crystal & space group & system & theory & remark & result \\
\hline
Zr4PSe5 & C2/m & (001)-plane biaxial strain: +1.6% & PET-OMat-S (machine-learned potential) & - & strain-induced change in total energy 4.490 meV/atom; direction-averaged in-plane stress σ_ip (positive for tension) 1.866 GPa \\
Pt4GeTe5 & R-3m & (11-20)-plane biaxial strain: -2.4% & r²SCAN & - & cell parameter along the c axis 47.05 angstrom; density 11.53 g cm⁻³; ⟨d_NN⟩ 2.715 angstrom; smallest first-neighbour distance of tellurium 2.685 angstrom; first-shell Te bond distance (max.) 2.904 angstrom; out-of-plane strain normal to (11-20) 2.431 % \\
CrFe3Te4 & P-43m & -2% biaxial strain in the (001) plane & r²SCAN & - & electronic density of states near the Fermi level (within about 0.2 eV) 0.958 states/eV per atom; DOS spin polarization near E_F -3.34 %; maximum local spin moment 2.821 μ_B \\
CrO2Cl2 & P21 & - & r2SCAN+D3(BJ) & - & computed band gap 2.26 eV \\
BaZnCdGa2 & Imm2 & - & r²SCAN & - & electronic density of states near the Fermi level (within about 0.2 eV) 0.388 states/eV per atom; shear modulus (VRH average) 30.55 GPa; Hill Young's modulus E_H 75.94 GPa; Poisson's ratio (Voigt–Reuss–Hill average) 0.243; aggregate compressional wave velocity V_P 3.746 km/s; speed of sound (shear waves, polycrystal) 2.183 km/s \\
Ta2Os & P-3m1 & - & MACE-MPA-0 (machine-learned potential) & - & lowest zone-centre optic mode frequency (negative when imaginary) 108.4 cm⁻¹ \\
NaAgBaCoV2O8 & P3m1 & - & HSE06 & - & maximum local spin moment 2.734 μ_B \\
TiRh4Zn2Ge & P4/mmm & +2% biaxial strain in the (001) plane & MGGAC & - & electronic density of states near the Fermi level (within about 0.2 eV) 0.330 states/eV per atom \\
Mg3Y2CuAu & C2 & C2-ordered & HSE06 & doubtful: it includes the strain energy of another functional's geometry & configurational energy (Amm2 ordering taken as zero) 6.293 meV/atom \\
WPd4 & R-3m & - & EAM (force field) & - & compression modulus 166 GPa \\
AgCuAu3Sn3 & P3m1 & (10-10)-plane biaxial strain: -3% & PET-OMat-S (machine-learned potential) & - & strain-induced change in total energy 9.015 meV/atom; direction-averaged in-plane stress σ_ip (positive for tension) -2.332 GPa \\
FeCo3B4 & Pm & -1.5% uniaxial strain along [010] & PET-OMat-S (machine-learned potential) & - & strain-induced change in total energy 1.569 meV/atom; tension-positive uniaxial stress -4.257 GPa \\